Crystal  Symmetry  Theory  Remark  Top optical phonon [cm⁻¹]
LaPdMnGe2  I-4m2, no. 119  r2SCAN meta-GGA  without LO-TO splitting  224